Crystal; Space group; System; Functional; Density of states within about 0.2 eV of the Fermi level [states/eV per atom]
V3Mo (110); Cmcm, no. 63; 9.8 Å slab; HSEsol; 0.919